Relaxed structures from a DFT study of interstitial O near the interface of amorphous HfO2 on amorphous InGaZnO4

They can include metastable forms and reference structures, such as a clean host or a free molecule. Learned potentials proposed many of the starting structures, and made any amorphous part.

A periodic cell (Ga20Hf40In20O161Zn20, charge +1, net moment 1 μB), relaxed in r2SCAN:
261
Lattice="11 0 0 0 11 0 0 0 26.3517" pbc="T T T"
O 7.819 0.883 0.065
O 5.958 8.355 0.12
In 1.727 9.328 0.23
O 5.127 0.056 0.467
O 4.312 5.687 0.462
Ga 0.991 4.298 0.798
O 3.379 8.2 0.754
In 9.447 2.101 0.864
Zn 5.242 1.977 1.036
O 10.608 5.61 1.045
O 0.224 8.025 1.109
Zn 6.978 7.444 1.58
O 7.587 9.672 1.56
O 7.138 5.34 1.753
In 4.846 9.532 1.83
In 9.697 9.597 1.835
O 0.758 10.33 1.845
In 1.929 1.034 1.962
O 2.014 5.408 1.989
Zn 7.255 0.523 2.071
O 0.959 2.913 2.129
Ga 8.996 5.461 2.233
O 8.826 7.38 2.2
O 3.718 2.106 2.269
O 6.702 2.392 2.326
Ga 0.64 6.72 2.407
In 3.614 6.668 2.543
O 9.266 0.801 2.615
O 9.281 3.623 2.632
O 5.408 7.738 2.829
O 3.205 10.384 2.871
Zn 2.941 3.717 2.968
Zn 6.186 4.136 3.001
O 1.877 7.808 3.218
O 5.854 10.832 3.412
O 4.505 4.831 3.523
Ga 1.562 9.611 3.595
O 10.467 5.925 3.672
Zn 4.231 0.867 3.771
Zn 8.164 2.44 3.841
In 0.118 3.873 3.86
O 10.339 9.307 3.902
O 1.23 0.616 4.114
In 9.196 7.589 4.504
In 10.198 0.385 4.606
O 7.709 6.014 4.561
O 2.003 4.051 4.667
In 5.88 7.24 4.821
O 3.728 6.852 4.9
Ga 6.873 10.396 4.851
O 6.771 3.301 5.007
O 7.387 8.687 4.988
O 8.178 0.724 5.218
O 10.203 2.635 5.221
O 3.744 1.715 5.419
O 2.061 9.44 5.455
In 3.685 4.824 5.592
Ga 7.288 4.822 5.903
In 2.022 0.621 6.115
Zn 5.432 2.17 6.075
Ga 3.019 8.021 6.104
O 5.995 0.094 6.333
O 5.665 5.633 6.333
O 9.953 7.524 6.479
O 10.961 10.749 6.504
O 4.79 8.469 6.692
Zn 0.418 8.801 6.787
Ga 10.65 3.059 6.967
Ga 7.752 0.996 7.092
O 8.359 4.899 7.402
O 1.869 7.418 7.386
O 0.093 4.77 7.451
Ga 4.891 10.144 7.471
O 1.01 1.923 7.629
O 3.317 4.508 7.606
Ga 9.787 6.108 7.591
O 6.48 2.275 7.694
O 3.155 10.715 7.713
O 9.204 2.174 7.78
Zn 5.554 6.97 7.763
Zn 1.763 5.61 8.108
O 8.465 10.6 8.06
In 10.406 0.392 8.454
O 7.208 7.278 8.696
O 0.609 9.534 8.832
In 7.818 3.475 8.935
O 5.755 10.417 9.046
Zn 2.04 2.272 9.181
Ga 4.217 4.53 9.297
O 4.529 6.436 9.293
O 10.276 6.687 9.334
In 7.575 9.201 9.264
Ga 2.387 9.996 9.265
Zn 5.516 1.399 9.442
O 3.951 2.672 9.559
O 6.116 4.475 10.039
O 3.66 8.896 9.983
O 2.404 5.405 10.129
Ga 10.906 8.345 10.081
O 2.17 0.463 10.3
O 7.195 1.958 10.275
O 10.106 0.934 10.419
O 9.037 3.974 10.594
In 6.354 6.601 10.569
Ga 3.16 7.148 10.556
O 9.284 9.052 10.611
Ga 9.648 5.698 10.779
O 1.367 2.753 10.965
O 1.403 7.922 11.085
O 6.499 8.788 11.098
Ga 4.926 9.856 11.085
O 5.089 0.679 11.312
In 8.322 0.651 11.37
Zn 0.66 0.63 11.571
In 3.412 1.834 11.585
O 8.204 6.443 11.62
Zn 6.769 3.342 11.705
Ga 1.715 4.412 11.655
O 0.001 5.218 11.924
O 4.559 6.757 11.901
O 3.523 3.921 12.131
In 9.859 3.246 12.466
In 8.59 8.454 12.56
O 0.292 9.973 12.58
O 4.207 9.425 12.748
O 7.935 2.179 12.892
Ga 4.482 5.225 12.889
Ga 1.061 8.348 12.972
O 8.128 10.519 13.056
O 10.796 1.582 13.212
O 6.211 4.538 13.167
O 2.682 1.03 13.353
O 10.396 7.498 13.38
Zn 5.494 8.223 13.406
O 2.005 6.709 13.455
O 1.208 3.942 13.59
Zn 7.78 5.806 13.725
O 7.197 7.617 13.809
O 9.38 4.615 14.016
Zn 10.272 10.746 13.959
Hf 0.218 5.73 14.137
Zn 3.318 10.33 14.159
Hf 1.459 2.148 14.464
Hf 7.459 1.002 14.642
O 4.25 5.513 14.716
O 1.866 8.882 14.743
O 5.683 2.286 15.072
O 4.69 8.227 15.245
Hf 2.986 7.132 15.254
Hf 5.684 4.255 15.381
O 9.008 10.925 15.43
O 0.71 0.355 15.536
O 8.462 2.399 15.733
O 7.329 5.267 15.745
O 6.112 10.89 15.718
O 1.639 5.653 15.831
O 2.901 2.639 15.86
O 0.13 2.846 15.925
O 10.193 6.029 15.937
O 3.433 10.732 16.078
Hf 9.182 4.3 16.25
Hf 4.543 1.315 16.539
Hf 10.05 1.216 16.6
O 7.513 8.268 16.733
Hf 5.769 9.101 16.69
Hf 1.318 9.752 16.686
O 2.406 7.854 17.13
O 10.823 8.298 17.066
O 5.379 4.263 17.319
Hf 0.608 6.439 17.432
Hf 1.757 3.361 17.486
O 10.845 4.308 17.707
O 5.077 7.426 17.838
O 10.456 10.62 17.827
Hf 9.009 8.869 17.948
O 8.268 4.625 18.027
O 5.881 1.481 18.076
Hf 6.643 6.086 18.065
O 9.314 2.011 18.315
O 3.481 2.273 18.28
O 2.255 10.248 18.343
O 5.087 9.908 18.53
O 1.038 1.901 18.571
O 2.084 5.166 18.561
O 7.947 10.465 18.55
O 8.057 7.276 18.991
Hf 3.503 8.499 18.984
Hf 5.27 3.233 19.176
O 10.566 6.144 19.245
Hf 9.727 3.821 19.362
Hf 9.609 0.455 19.642
Hf 2.544 0.852 19.644
O 5.747 5.352 19.627
Hf 6.265 0.168 19.726
O 1.62 7.782 19.671
O 9.916 8.892 19.911
O 6.907 2.765 20.242
O 4.611 1.285 20.395
Hf 1.297 5.754 20.371
O 0.467 0.163 20.593
Hf 9.23 6.942 20.634
O 4.205 7.599 20.642
O 2.961 9.931 20.613
O 4.083 3.817 20.727
O 0.417 3.997 20.71
O 8.718 4.952 20.714
O 9.687 2.206 20.769
O 8.042 0.165 20.927
Hf 0.77 9.132 21.016
O 2.259 1.954 21.375
O 5.944 9.843 21.423
Hf 4.522 5.695 21.486
O 0.056 7.011 21.718
Hf 0.366 2.199 21.888
Hf 7.565 3.697 21.908
O 7.896 7.741 21.903
O 2.449 5.931 21.989
O 6.313 5.271 22.198
Hf 4.11 9.22 22.248
Hf 4.133 2.304 22.279
Hf 7.864 9.749 22.383
O 10.035 9.533 22.528
O 2.011 8.663 22.581
O 4.015 0.2 22.84
O 6.165 2.478 22.947
O 4.061 4.26 23.137
O 4.944 7.367 23.143
O 8.792 2.719 23.274
O 8.451 5.279 23.308
O 0.63 0.764 23.46
Hf 6.993 6.74 23.493
Hf 1.418 6.946 23.456
O 0.433 3.346 23.561
O 8.49 0.047 23.985
O 7.093 8.793 24.054
O 3.299 2.123 24.296
Hf 9.694 4.229 24.436
Hf 10.394 10.367 24.355
Hf 7.358 1.825 24.532
O 10.913 6.026 24.531
O 6.085 0.229 24.553
O 3.814 9.259 24.57
O 2.831 6.294 24.742
Hf 4.103 0.232 24.881
O 0.59 8.587 24.882
Hf 1.197 2.017 25.037
O 5.747 5.756 25.035
Hf 3.985 4.24 25.079
O 8.184 7.013 25.263
Hf 4.422 7.423 25.358
O 8.268 3.313 25.709
O 5.535 3.05 25.787
Hf 7.234 9.929 25.802
O 10.73 0.793 25.88
O 8.63 5.747 25.858
O 9.312 9.289 25.925
O 2.297 3.63 26.026
Hf 10.133 7.244 25.952
O 2.351 0.407 26.119
O 10.798 3.309 26.053
Zn 6.832 4.577 26.333

A periodic cell (Ga20Hf40In20O161Zn20, charge -2), relaxed in r2SCAN:
261
Lattice="11 0 0 0 11 0 0 0 26.3517" pbc="T T T"
O 7.771 1.029 0.087
O 6.013 8.418 0.153
In 1.69 9.329 0.242
O 4.421 5.693 0.42
O 5.107 0.108 0.477
Ga 0.861 4.318 0.731
O 3.427 8.295 0.658
In 9.466 2.139 0.835
Zn 5.201 2.041 0.971
O 10.448 5.601 0.981
O 0.122 8.008 0.988
O 7.177 5.453 1.635
Zn 6.949 7.525 1.62
O 7.489 9.774 1.62
In 4.839 9.577 1.836
In 9.632 9.563 1.849
In 1.871 1.052 1.927
O 0.717 10.316 1.874
O 0.746 2.848 2.016
O 1.868 5.354 1.986
Zn 7.212 0.612 2.096
In 3.588 6.637 2.128
O 3.645 2.17 2.223
Ga 8.983 5.514 2.205
Ga 0.555 6.753 2.313
O 8.749 7.453 2.343
O 6.556 2.45 2.378
O 9.2 0.898 2.646
O 9.19 3.676 2.647
Zn 6.109 4.268 2.734
O 5.305 7.734 2.799
Zn 2.924 3.805 2.895
O 3.183 10.439 2.864
O 1.887 7.812 3.051
O 4.501 4.905 3.485
O 5.803 10.887 3.454
Ga 1.576 9.592 3.55
Zn 4.196 0.957 3.733
O 10.449 5.956 3.653
Zn 8.085 2.498 3.809
In 0.07 3.881 3.785
O 10.265 9.317 3.928
O 1.201 0.627 4.113
O 7.628 5.958 4.546
In 9.096 7.589 4.51
In 10.162 0.401 4.571
O 1.969 3.974 4.605
In 5.743 7.124 4.735
Ga 6.814 10.349 4.859
O 3.62 6.807 4.987
O 7.236 8.611 5.012
O 6.814 3.182 5.145
O 10.187 2.652 5.2
O 8.159 0.625 5.255
O 3.716 1.731 5.435
O 2.004 9.404 5.431
In 3.613 4.786 5.562
Ga 7.241 4.782 5.899
In 1.986 0.619 6.086
Zn 5.416 2.133 6.093
Ga 2.958 8.006 6.153
O 5.607 5.565 6.34
O 5.958 0.068 6.359
O 9.882 7.528 6.481
O 10.931 10.76 6.503
Zn 0.349 8.816 6.745
O 4.711 8.46 6.75
Ga 10.618 3.067 6.936
Ga 7.723 0.975 7.081
O 0.048 4.778 7.447
O 8.31 4.903 7.413
O 1.783 7.452 7.443
Ga 4.847 10.132 7.489
O 0.978 1.935 7.617
O 3.242 4.493 7.6
Ga 9.733 6.109 7.591
Zn 5.547 6.954 7.72
O 3.107 10.716 7.704
O 6.441 2.216 7.755
O 9.174 2.176 7.765
Zn 1.716 5.624 8.106
O 8.436 10.613 8.111
In 10.383 0.411 8.447
O 7.184 7.271 8.688
O 0.562 9.552 8.848
In 7.789 3.458 8.933
O 5.713 10.393 9.071
Zn 2.021 2.291 9.155
Ga 4.19 4.531 9.263
O 4.504 6.436 9.263
O 10.238 6.689 9.333
In 7.544 9.189 9.273
Ga 2.345 9.993 9.253
Zn 5.509 1.388 9.451
O 3.929 2.674 9.551
O 6.091 4.469 10.008
O 3.616 8.898 9.991
O 2.385 5.404 10.119
Ga 10.878 8.343 10.079
O 2.144 0.469 10.283
O 7.181 1.954 10.313
O 10.094 0.941 10.421
Ga 3.142 7.139 10.541
O 9.026 3.966 10.584
In 6.324 6.584 10.556
O 9.256 9.044 10.621
Ga 9.627 5.692 10.779
O 1.343 2.769 10.938
O 1.377 7.908 11.076
O 6.469 8.762 11.095
Ga 4.906 9.844 11.078
O 5.052 0.671 11.309
In 8.325 0.636 11.389
Zn 0.653 0.607 11.567
In 3.383 1.84 11.564
Ga 1.704 4.417 11.647
O 8.18 6.435 11.616
Zn 6.762 3.316 11.722
O 10.998 5.224 11.904
O 4.536 6.741 11.879
O 3.501 3.917 12.133
In 9.88 3.227 12.443
In 8.587 8.444 12.576
O 0.261 9.944 12.563
O 4.21 9.41 12.755
O 7.956 2.162 12.909
Ga 4.468 5.221 12.888
Ga 1.054 8.328 12.967
O 6.19 4.522 13.129
O 8.066 10.492 13.052
O 10.804 1.558 13.188
O 2.642 1.004 13.308
O 2.008 6.689 13.442
O 10.389 7.482 13.373
Zn 5.504 8.245 13.453
O 1.19 3.92 13.572
Zn 7.763 5.775 13.703
O 7.199 7.604 13.826
O 9.398 4.6 13.974
Zn 10.326 10.734 13.991
Hf 0.226 5.717 14.138
Zn 3.307 10.324 14.152
Hf 1.46 2.129 14.468
Hf 7.469 0.97 14.659
O 4.265 5.521 14.711
O 1.857 8.865 14.72
O 5.696 2.27 15.08
Hf 2.99 7.137 15.26
O 4.703 8.227 15.288
Hf 5.672 4.243 15.418
O 9.031 10.905 15.415
O 0.716 0.339 15.518
O 7.356 5.192 15.647
O 6.132 10.838 15.724
O 8.47 2.357 15.755
O 2.924 2.651 15.813
O 1.654 5.642 15.831
O 0.113 2.828 15.893
O 10.208 6.015 15.913
O 3.4 10.757 16.035
Hf 9.202 4.272 16.204
Hf 4.557 1.285 16.537
Hf 10.063 1.186 16.631
Hf 1.305 9.734 16.71
Hf 5.841 9.039 16.755
O 7.528 8.077 16.867
O 2.412 7.855 17.11
O 10.821 8.256 17.085
O 5.393 4.288 17.343
Hf 1.794 3.385 17.447
Hf 0.609 6.417 17.467
O 10.879 4.321 17.667
O 10.498 10.584 17.81
O 8.299 4.595 17.947
O 5.105 7.394 17.873
O 5.876 1.484 18.048
Hf 9.046 8.768 18.085
Hf 6.749 6.098 18.163
O 9.325 1.933 18.349
O 3.49 2.313 18.251
O 2.284 10.264 18.307
O 1.043 1.934 18.495
O 2.114 5.161 18.548
O 5.112 9.917 18.496
O 7.961 10.396 18.55
Hf 3.544 8.49 18.993
O 8.139 7.191 19.148
Hf 5.243 3.229 19.194
Hf 9.82 3.737 19.325
O 10.586 6.14 19.304
Hf 2.56 0.85 19.642
O 1.657 7.767 19.634
Hf 9.652 0.35 19.705
O 5.88 5.295 19.715
Hf 6.296 0.234 19.755
O 9.99 8.953 19.902
O 6.864 2.573 20.208
O 4.574 1.295 20.36
Hf 1.374 5.776 20.383
O 0.604 0.201 20.492
O 8.635 4.784 20.51
O 4.249 7.567 20.6
O 3.012 9.932 20.568
O 0.429 4.016 20.683
O 9.732 2.144 20.782
O 4.181 3.859 20.814
O 8.044 0.144 20.93
Hf 9.265 6.697 20.897
Hf 0.788 9.165 21.008
O 2.283 2.023 21.331
O 5.947 9.907 21.413
Hf 4.667 5.774 21.652
O 0.157 7.053 21.722
Hf 7.499 3.668 21.795
O 7.851 7.817 21.779
Hf 0.404 2.194 21.887
O 2.511 5.916 22.007
Hf 4.144 9.248 22.247
Hf 4.112 2.361 22.33
O 6.53 5.338 22.344
O 10.122 9.867 22.287
Hf 7.863 9.73 22.411
O 2.055 8.705 22.549
O 4.008 0.25 22.824
O 9.012 5.582 22.816
O 6.132 2.475 22.886
O 4.797 7.389 23.059
O 4.147 4.318 23.244
O 8.665 2.92 23.274
O 0.616 0.774 23.435
O 0.395 3.366 23.514
Hf 1.541 6.98 23.469
Hf 7.49 6.84 23.64
O 8.41 0.044 24.022
O 9.243 8.176 23.975
O 6.818 8.831 24.073
O 3.209 2.127 24.27
Hf 10.318 10.295 24.285
Hf 9.7 4.405 24.375
O 3.872 9.314 24.515
O 6.032 0.38 24.596
Hf 7.27 1.99 24.574
O 0.132 5.997 24.595
O 2.937 6.348 24.76
O 0.675 8.711 24.842
Hf 4.053 0.27 24.865
O 6.006 6.019 24.865
Hf 1.143 2.009 24.999
Hf 3.927 4.384 25.209
Hf 4.617 7.484 25.227
O 8.546 6.054 25.336
Hf 10.045 7.396 25.635
O 5.543 3.128 25.732
O 8.25 3.488 25.683
O 10.69 0.775 25.826
Hf 7.183 10.049 25.802
O 10.739 3.325 25.937
O 2.242 3.647 26.032
O 2.322 0.433 26.141
O 9.224 9.414 26.091
Zn 6.868 4.841 26.163

A periodic cell (Ga20Hf40In20O161Zn20, charge -2), relaxed in r2SCAN:
261
Lattice="11 0 0 0 11 0 0 0 26.3517" pbc="T T T"
O 7.803 0.911 0.102
O 6.028 8.362 0.139
In 1.668 9.253 0.241
O 4.353 5.708 0.328
O 5.129 0.049 0.476
O 3.437 8.262 0.618
In 9.471 2.068 0.89
Ga 1.03 4.187 0.886
Zn 5.258 1.994 1.004
O 0.121 7.951 0.991
O 10.769 5.496 1.201
Zn 6.958 7.446 1.635
O 7.572 9.661 1.618
O 7.006 5.354 1.664
Ga 8.915 5.404 1.664
In 9.676 9.418 1.825
In 4.833 9.513 1.828
O 0.727 10.276 1.863
In 1.92 0.99 1.966
Zn 7.254 0.501 2.136
O 0.826 2.77 2.148
In 3.644 6.559 2.13
O 2.047 5.226 2.161
O 3.704 2.1 2.263
O 8.798 7.251 2.28
O 6.62 2.348 2.397
Ga 0.625 6.699 2.41
O 9.22 3.721 2.534
O 9.203 0.907 2.698
O 5.311 7.679 2.794
Zn 6.203 4.144 2.934
O 3.208 10.39 2.871
O 1.982 7.811 2.976
Zn 3.002 3.682 3.075
O 5.848 10.765 3.457
O 4.576 4.836 3.616
Ga 1.602 9.543 3.558
Zn 4.271 0.868 3.743
Zn 8.219 2.493 3.792
In 0.076 3.978 3.795
O 10.727 6.051 3.929
O 10.257 9.23 3.903
O 1.216 0.534 4.118
In 9.132 7.418 4.466
In 10.177 0.315 4.559
O 7.604 5.871 4.591
O 1.965 3.84 4.743
In 5.748 7.012 4.726
Ga 6.856 10.239 4.881
O 3.628 6.767 5.032
O 7.256 8.497 4.978
O 10.151 2.667 5.142
O 6.866 3.128 5.113
O 8.195 0.52 5.278
O 3.764 1.637 5.434
O 2 9.342 5.441
In 3.588 4.759 5.64
Ga 7.232 4.712 5.947
In 2.002 0.586 6.08
Zn 5.468 2.073 6.054
Ga 2.966 7.972 6.193
O 5.996 0.003 6.365
O 5.596 5.478 6.414
O 9.839 7.526 6.506
O 10.945 10.734 6.502
Zn 0.333 8.776 6.721
O 4.712 8.428 6.791
Ga 10.637 3.049 6.88
Ga 7.753 0.932 7.073
O 8.308 4.881 7.449
O 0.038 4.749 7.465
O 1.777 7.435 7.481
Ga 4.855 10.109 7.498
O 0.993 1.922 7.595
Ga 9.735 6.093 7.589
O 6.472 2.187 7.737
O 9.201 2.154 7.736
O 3.204 4.46 7.674
Zn 5.568 6.926 7.727
O 3.118 10.7 7.704
Zn 1.689 5.612 8.146
O 8.459 10.61 8.154
In 10.411 0.41 8.443
O 7.197 7.261 8.705
In 7.831 3.418 8.933
O 0.566 9.555 8.853
Zn 2.053 2.311 9.12
O 5.72 10.382 9.083
Ga 4.209 4.522 9.291
O 4.526 6.416 9.289
O 10.257 6.679 9.338
In 7.561 9.177 9.281
Ga 2.348 9.985 9.252
Zn 5.539 1.382 9.439
O 3.962 2.66 9.552
O 6.116 4.451 10.043
O 3.63 8.889 9.97
Ga 10.887 8.339 10.072
O 2.382 5.427 10.158
O 2.169 0.468 10.28
O 7.21 1.938 10.314
O 10.112 0.96 10.419
Ga 3.152 7.149 10.547
O 9.024 3.964 10.607
In 6.348 6.575 10.562
O 9.273 9.047 10.638
Ga 9.637 5.689 10.777
O 1.384 2.773 10.924
Ga 4.918 9.861 11.043
O 1.384 7.934 11.085
O 6.484 8.771 11.112
O 5.091 0.681 11.312
In 8.353 0.631 11.392
In 3.41 1.835 11.546
Zn 0.671 0.644 11.554
O 8.2 6.439 11.623
Zn 6.782 3.331 11.711
Ga 1.719 4.417 11.656
O 10.992 5.218 11.924
O 4.558 6.753 11.897
O 3.541 3.918 12.116
In 9.868 3.255 12.473
In 8.599 8.457 12.587
O 0.293 9.999 12.586
O 4.187 9.426 12.707
O 7.969 2.18 12.916
Ga 4.494 5.218 12.882
Ga 1.066 8.373 12.965
O 8.158 10.522 13.094
O 10.844 1.611 13.199
O 6.223 4.537 13.161
O 2.71 1.047 13.332
O 2.006 6.731 13.448
O 10.406 7.512 13.386
Zn 5.488 8.222 13.352
O 1.247 3.972 13.571
Zn 7.784 5.803 13.714
O 7.184 7.609 13.795
O 9.396 4.633 14.017
Zn 10.332 10.788 13.995
Hf 0.234 5.745 14.141
Zn 3.357 10.349 14.142
Hf 1.51 2.177 14.456
Hf 7.524 1.033 14.685
O 4.261 5.537 14.702
O 1.886 8.914 14.721
O 5.738 2.33 15.092
Hf 3.001 7.163 15.237
O 4.696 8.262 15.197
Hf 5.691 4.29 15.403
O 0.771 0.405 15.531
O 9.09 10.99 15.469
O 7.345 5.292 15.735
O 6.147 10.937 15.706
O 8.523 2.434 15.775
O 2.96 2.692 15.834
O 1.66 5.671 15.826
O 0.182 2.907 15.882
O 10.219 6.061 15.935
O 3.486 10.767 16.048
Hf 9.205 4.34 16.262
Hf 4.58 1.357 16.549
O 7.569 8.434 16.618
Hf 10.143 1.288 16.668
Hf 5.78 9.134 16.654
Hf 1.346 9.788 16.678
O 10.864 8.333 17.016
O 2.443 7.886 17.102
O 5.391 4.284 17.332
Hf 0.639 6.482 17.442
Hf 1.791 3.409 17.458
O 10.848 4.306 17.71
O 5.139 7.443 17.782
O 10.496 10.641 17.819
Hf 9.039 8.937 17.881
O 8.276 4.626 18.02
O 5.896 1.518 18.074
Hf 6.649 6.079 18.09
O 3.49 2.329 18.284
O 2.299 10.287 18.306
O 1.051 1.88 18.414
O 9.33 2.005 18.368
O 2.099 5.205 18.543
O 5.116 9.928 18.488
O 7.976 10.505 18.561
O 8.111 7.306 18.869
Hf 3.523 8.531 18.98
Hf 5.295 3.257 19.231
O 10.582 6.175 19.207
Hf 9.732 3.839 19.385
Hf 2.554 0.881 19.641
O 5.764 5.377 19.637
O 1.625 7.813 19.614
Hf 6.272 0.18 19.73
Hf 9.608 0.444 19.696
O 9.949 8.938 19.841
O 6.968 2.831 20.234
O 4.643 1.333 20.382
Hf 1.312 5.798 20.371
O 0.54 0.216 20.516
Hf 9.248 7.015 20.58
O 4.205 7.593 20.584
O 3.003 9.968 20.567
O 0.442 4.019 20.668
O 8.749 5.012 20.699
O 9.709 2.219 20.807
O 4.142 3.846 20.793
O 8.018 0.19 20.95
Hf 0.775 9.181 21.004
O 2.281 2.001 21.355
O 5.926 9.882 21.36
Hf 4.579 5.755 21.576
O 0.066 7.061 21.665
O 7.794 7.835 21.68
Hf 0.395 2.222 21.918
Hf 7.625 3.731 21.949
O 2.453 5.928 21.983
O 6.417 5.328 22.175
Hf 4.158 2.352 22.331
Hf 4.139 9.233 22.252
Hf 7.82 9.745 22.398
O 10.075 9.71 22.356
O 2.044 8.677 22.512
O 4.044 0.228 22.818
O 6.199 2.523 22.931
O 4.907 7.351 23.032
O 4.12 4.298 23.222
O 8.818 2.713 23.337
O 8.55 5.244 23.299
O 0.62 0.75 23.43
Hf 7.228 6.825 23.45
Hf 1.462 6.968 23.465
O 0.447 3.338 23.583
O 8.984 7.762 24.045
O 6.762 8.899 23.994
O 8.43 10.997 24.014
O 3.243 2.089 24.267
Hf 10.354 10.324 24.31
Hf 9.724 4.254 24.538
O 0.057 5.935 24.547
O 3.865 9.269 24.477
O 6.044 0.348 24.594
Hf 7.353 1.882 24.57
O 2.898 6.357 24.682
O 0.625 8.664 24.788
Hf 4.074 0.224 24.871
O 6.052 5.994 24.889
Hf 1.185 1.964 25.035
Hf 3.932 4.323 25.192
Hf 4.587 7.436 25.247
Hf 9.992 7.301 25.643
O 8.238 3.34 25.75
O 10.709 0.733 25.828
O 5.515 3.112 25.77
Hf 7.199 9.979 25.794
O 8.755 5.786 26.049
O 9.247 9.358 26.004
O 2.335 0.374 26.132
O 10.813 3.243 26.076
O 2.302 3.555 26.069
Zn 6.803 4.734 26.177
